We ran PBE0-D4//rev-vdW-DF2 on solid Co(C15H23Si2)2 (C15H23Si2 has SMILES C[Si](C)(C)c1cc([Si](C)(C)C)[c-]2ccccc12) (4 formula units per primitive cell of the P21/c molecular crystal) (remark: the same calculation in rev-vdW-DF2 missed its lab check on differences between like compounds) and found that its electronic sublimation energy (no vibrational corrections) is 140.7 kJ/mol, its heat of sublimation at 298 K (approximated as static energy − 2RT) is 135.8 kJ/mol and its dispersion component (D4) of the static energy of sublimation is 167.2 kJ/mol.
When solid W(C12H21N2)2(NtBu)O (C12H21N2 has SMILES Cc1c(C(C)(C)C)n[n-]c1C(C)(C)C) (molecular crystal, space group P-1, 4 formula units per primitive cell, hypothetical packing copied from the Mo analogue) is calculated with rev-vdW-DF2 (remark: this method missed its lab check on differences between like compounds; this functional's sublimation energies depend on the pseudopotentials), the electronic sublimation energy (no vibrational corrections) is 165.2 kJ/mol, the heat of sublimation at 298 K (approximated as static energy − 2RT) is 160.2 kJ/mol, the E_coh (relative to isolated molecules at the in-crystal geometry) is 174.9 kJ/mol and the ΔE_relax (isolated molecule, crystal geometry → optimized geometry) is -9.8 kJ/mol.
We ran r2SCAN-D4//rev-vdW-DF2 on solid Fe(C6H6O)(CO)3 (C6H6O has SMILES C=c1ccoc1=C) (4 formula units per primitive cell of the P2/c molecular crystal) (remark: the same calculation in rev-vdW-DF2 missed its lab check on differences between like compounds) and found that its electronic sublimation energy (no vibrational corrections) is 76.2 kJ/mol, its latent heat of sublimation at 298 K is 70.8 kJ/mol and its dispersion component (D4) of the static energy of sublimation is 44.8 kJ/mol.
When solid Re(C7H15O2)O3 (C7H15O2 has SMILES COC(C)(C)C(C)(C)[O-]) (molecular crystal, space group Pbca, 8 formula units per primitive cell) is calculated with r2SCAN-D4//rev-vdW-DF2 (remark: the same calculation in rev-vdW-DF2 missed its lab check on differences between like compounds), the electronic sublimation energy (no vibrational corrections) is 108.3 kJ/mol, the heat of sublimation at 298 K (approximated as static energy − 2RT) is 103.4 kJ/mol and the dispersion component (D4) of the static energy of sublimation is 52.4 kJ/mol.
When solid La(C9H19N2)(C5Me5)2 (C9H19N2 has SMILES CCC(=NC(C)C)[N-]C(C)C) (molecular crystal, space group P21/c, Z = 4 in the primitive cell, hypothetical structure based on the Y analogue) is calculated with rev-vdW-DF2 (remark: this method missed its lab check on differences between like compounds; this functional's sublimation energies depend on the pseudopotentials), the electronic sublimation energy (no vibrational corrections) is 151.7 kJ/mol, the heat of sublimation at 298 K (approximated as static energy − 2RT) is 146.8 kJ/mol, the E_coh (relative to isolated molecules at the in-crystal geometry) is 158.2 kJ/mol and the ΔE_relax (isolated molecule, crystal geometry → optimized geometry) is -6.5 kJ/mol.